DFT results

CdI2-type magnesium diiodide, two-dimensional structure, 1L / LDA / ionisation energy 6.72 eV
Sb2SeTe2 [R3m, No. 160], two-dimensional structure, 1L / r²SCAN+D4 (remark: doubtful) / ionisation energy 5.58 eV
Sn3S4Se2 [C2/m], sheet, 2 layers / PBE / ionisation energy 6.09 eV
Bi3SbS2Te4, two-dimensional structure / LAK (remark: doubtful) / ionisation energy 5.25 eV
InTeI [P2_1/c, No. 14], two-dimensional structure, thickness of 2 layers / r²SCAN+D4 / ionisation energy 6.35 eV
AlB2N3 [Imm2, No. 44], (100) surface, 4.1 Å slab / HSEsol / ionisation energy 6.40 eV
AlGaInAs3 [Imm2, No. 44], (010) surface, 4.2 Å slab / PBE / ionisation energy 5.21 eV
AlScMgO4 [R3m, No. 160], (11-20) surface, 4.9 Å slab / r²SCAN / ionisation energy 5.65 eV
CsO3Cl [Pmn2_1, No. 31], (100) surface, 9.8 Å slab / PBE / ionisation energy 6.25 eV
ordered KCl0.6Br0.4 [C2/m, No. 12], (100) surface, 13.3 Å slab / PBE / ionisation energy 6.30 eV
ordered Mg0.5Zn0.5O [Pmn2_1, No. 31], (100) surface, 9.9 Å slab / PBE+D3 / ionisation energy 5.86 eV
ordered Hf0.5Zr0.5O2 [Pmmn, No. 59], (010) surface, 5.4 Å slab / PBE / ionisation energy 4.85 eV